Q: What does LDA give for Ga₇AlP₆As₂ (space group No. 35)?
A: The calculated max. energy gap near EF is 1.312 eV and the calculated energy separation between the highest filled and lowest empty states is 1.312 eV.

Task: estimate the HSE06 result for the Co₂Cu₂Al(001) surface (space group No. 139) (slab thickness = 14.2 Å).
Answer: magnetization M 0.6 μB/atom